{"formula": "TaV3O10", "sg": "P1", "xc": "PET-OMat-S+D3(BJ) (machine-learned potential)", "B0 [GPa]": 117}
{"formula": "Na2ZrF6", "sg": "P-31m", "xc": "PET-MAD-S 1.6 (machine-learned potential)", "B0 [GPa]": 48}
{"formula": "Mg4SSeTe2", "sg": "P3m1", "xc": "DFT-PBEsol", "B0 [GPa]": 42}
{"formula": "SrBeSbH", "sg": "P3m1", "xc": "PET-MAD-S 1.6 (machine-learned potential)", "B0 [GPa]": 48}
{"formula": "Ta2MoNi", "sg": "P4/mmm, No. 123", "xc": "DFT-PBEsol", "B0 [GPa]": 231}
{"formula": "B5P2AsSb2", "sg": "C2, No. 5", "xc": "PET-OMat-S (machine-learned potential)", "B0 [GPa]": 122}
{"formula": "Mg2SrO3", "sg": "P-3m1", "xc": "DFT-PBEsol", "B0 [GPa]": 126}
{"formula": "Ba2TaSnO6", "sg": "P4/mmm, No. 123", "xc": "MACE-MPA-0 (machine-learned potential)", "B0 [GPa]": 99}
{"formula": "AlZr4InC2", "sg": "P-6m2, No. 187", "xc": "PET-MAD-S 1.6 (machine-learned potential)", "B0 [GPa]": 110}
{"formula": "ZrCuInAl", "sg": "Pmmm, No. 47", "xc": "DFT-PBEsol", "B0 [GPa]": 113}
{"formula": "AgNiZn2", "sg": "P4/mmm, No. 123", "xc": "DFT-PBEsol", "B0 [GPa]": 140}
{"formula": "Y3Fe2Hg", "sg": "P4/mmm, No. 123", "xc": "PET-OMat-S (machine-learned potential)", "remark": "not the ground state", "B0 [GPa]": 51}
{"formula": "Pb6SSe3Te2", "sg": "C2/m, No. 12", "xc": "PET-OMAD-S (machine-learned potential)", "B0 [GPa]": 46}
{"formula": "HfZrSn", "sg": "P4/nmm, No. 129", "xc": "DFT-PBEsol", "B0 [GPa]": 113}
{"formula": "AlCdInO4", "sg": "R3m, No. 160", "xc": "MACE-MPA-0 (machine-learned potential)", "B0 [GPa]": 144}
{"formula": "Ca4RuIr3Ga2Si2", "sg": "Fmm2, No. 42", "xc": "DFT-PBEsol", "B0 [GPa]": 72}
{"formula": "MnNi4", "sg": "I4/m, No. 87", "xc": "DFT-PBEsol", "B0 [GPa]": 202}
{"formula": "Sr3NF3", "sg": "Pm-3m, No. 221", "xc": "optPBE-vdW", "B0 [GPa]": 60}
{"formula": "Hg2Zn3S2Te3", "sg": "R3m, No. 160", "xc": "PET-OMat-S (machine-learned potential)", "B0 [GPa]": 44}
{"formula": "YScAuAg", "sg": "P4mm, No. 99", "xc": "DFT-PBEsol", "B0 [GPa]": 93}
{"formula": "Y2O2ClBr", "sg": "P4mm", "xc": "MACE-MPA-0 (machine-learned potential)", "remark": "doubtful: it relaxed to a cell whose proportions differ from the given one's by over 8%", "B0 [GPa]": 33}
{"formula": "NaAgF6", "sg": "R-3, No. 148", "xc": "SevenNet-l3i5 (machine-learned potential)", "B0 [GPa]": 10}
{"formula": "CdTiTa", "sg": "P4/nmm, No. 129", "xc": "MACE-MPA-0 (machine-learned potential)", "B0 [GPa]": 92}
{"formula": "Zr4SeS", "sg": "P-6m2, No. 187", "xc": "PET-MAD-S 1.6 (machine-learned potential)", "B0 [GPa]": 105}
{"formula": "ZnIn2SnN4", "sg": "I-4, No. 82", "xc": "DFT-PBEsol", "B0 [GPa]": 141}
{"formula": "Lu2Si2O7", "sg": "P21/c, No. 14", "xc": "DFT-PBEsol", "B0 [GPa]": 148}
{"formula": "KPN2", "sg": "Fd-3m, No. 227", "xc": "PET-MAD-S 1.6 (machine-learned potential)", "B0 [GPa]": 182}
{"formula": "MoPt2Ni", "sg": "P4/mmm", "xc": "DFT-PBEsol", "B0 [GPa]": 268}
{"formula": "Sn2TiS2Se4", "sg": "P-3m1", "xc": "rVV10", "B0 [GPa]": 35}
{"formula": "LiPdAu6", "sg": "I4/mmm, No. 139", "xc": "DFT-PBEsol", "B0 [GPa]": 152}
{"formula": "Ti2WC2", "sg": "R3m, No. 160", "xc": "PET-OMat-S (machine-learned potential)", "B0 [GPa]": 227}
{"formula": "CsRbZnSe", "sg": "F-43m, No. 216", "xc": "DFT-PBEsol", "B0 [GPa]": 16}